crystal & space group & case & functional & result \\
\hline
tetragonal ScAg2 (001) surface & I4/mmm & - & r2SCAN+rVV10 & specific surface energy 1.76 J/m^2 \\
hexagonal W5N6 & P63/mcm & O_i center & DFT (r2SCAN) & binding energy of a single interstitial O atom -1.48 eV; relaxation volume of one O interstitial 9.4 Å3; change in total magnetization of the cell upon insertion of one O atom 0.00 μB \\